DFT results

GGA-PBEsol gives Cd1 Cu1 O1 S1 [P4/nmm] ((100) in-plane biaxial strain of -1.5%) (remark: doubtful) an elastic strain energy of 2.387 meV per atom.